- SrGaAlS4 (space group P4/nbm): r2SCAN static dielectric constant κ 8.5
- Mg4CdS5 (space group I-4m2), electrons: HSE06 with spin–orbit coupling maximum S²σ/τ at 300 K 2.1 ×10¹⁰ W/(m K² s), maximum S²σ/τ at 600 K 5.6 ×10¹⁰ W/(m K² s), maximum S²σ/τ at 900 K 9.1 ×10¹⁰ W/(m K² s)